Simulation summary

[DD-PBE0 on HSE06 geometries] rock salt MgO, Sc substituting for Mg complexed with B substituting for Mg, charge +1, spin 1/2, about Cs symmetry, nucleus: Mg with 6 O at 2.04 to 2.12 Å and 1 B at 2.53 Å, 2.53 Å from the atom with the most spin: ²⁵Mg quadrupolar coupling constant CQ = -1.54 MHz, atomic spin population (Voronoi partitioning) = 0.005 electrons